Computed values

r2SCAN+rVV10 gives YNiAl intermetallic [P6̄2m, #189] a density of states within about 0.2 eV of the Fermi level of 0.702 states/eV per atom.